[hybrid DFT (HSE06)] an O vacancy near the interface of amorphous Al2O3 on bixbyite In2O3(001), 0.0 Å into the amorphous Al2O3 from interface 2, at a site bonded to 2 Al + 2 In (remark: one site in one model; shallow levels aren't counted; includes a wider rearrangement of the stack; a lower structure may be missing): thermodynamically stable charge state for all Fermi levels in the gap of bixbyite In₂O₃ = 2 e